* Ir2AlGe2 [P-3m1]: r2SCAN crystallographic density D_x 11.68 g/cm³, E_compound − E_competing phases 173 meV atom⁻¹, cohesive energy 5.51 eV atom⁻¹, DOS at the Fermi level 0.20 per eV per atom